Simulation summary

When MnTe (P63/mmc) (+2% biaxial strain parallel to (0001), zero out-of-plane strain) is calculated with DFT-PBEsol (remark: doubtful), the D(E) averaged from about 0.2 eV below to about 0.2 eV above EF is 0.306 states/eV per atom.
When MgBeSnPbP4 (I-4) is calculated with SG4, the atomic volume is 22.4 Å³ per atom.
We ran DFT-PBEsol on IrCo3TaNb (R3m) (remark: doubtful) and found that its magnetization M is 0.10 μ_B/atom.
We ran DFT-PBEsol on YCa2S3 (P-3m1) and found that its elastic modulus C33 is 122.9 GPa, its elastic modulus C44 is 62.67 GPa, its Poisson's ratio νH in the Hill approximation is 0.228, its vL (polycrystal) is 6.378 km s⁻¹, its polycrystalline transverse sound velocity is 3.787 km s⁻¹ and its Debye temperature derived from elastic moduli is 449.4 K.
When Mo2Ru2Nb3 (R-3m) is calculated with PET-OMAD-S (machine-learned potential), the enthalpy of formation is -0.01 eV/atom.
We ran DFT (LDA) on NiAs-type TiTe (P63/mmc) and found that its D(E) averaged from about 0.2 eV below to about 0.2 eV above EF is 0.825 states/eV per atom and its mean carrier speed at the Fermi energy is 2.047 10⁵ m/s.
When Sr2SnGeO6 (C2/m) is calculated with DFT-PBEsol, the calculated direct band gap is 1.472 eV.
When AgCsGeF6 (P312) is calculated with DFT-r2SCAN, the enthalpy of formation is -2.52 eV/atom.
When spinel ZnGa2O4 (Fd-3m) (+1.6% uniaxial strain along [001]) is calculated with GLLB-SC (remark: doubtful), the direction-averaged hole mass mh (harmonic mean) is 1.823 m₀.
When Cd2ZnCo2La4 (Pm) (under biaxial strain of +3% in the (001) plane) is calculated with DFT-PBEsol, the atomic volume is 24.3 Å³ per atom.
When RhScBaO6 (P312) is calculated with DFT-r2SCAN (remark: doubtful), the ⟨dNN⟩ is 2.010 Å and the mean distance d_avg of the 6 nearest atoms from the Rh site is 1.903 Å.
When Al4Co4TaTi3 (Pmm2) is calculated with HISS, the calculated bandgap is 0.00 eV.